Calculated properties

Compound & Theory & Activation barrier from the adsorbed reactant [eV] & Energy of the transition state relative to the gas-phase reactant [eV] \\
\hline
dissociation of adsorbed HBr into adsorbed Br and H on Si-terminated tetragonal MoSi$_{2}$(112) & RPBE//rev-vdW-DF2 & 0.09 & 0.11 \\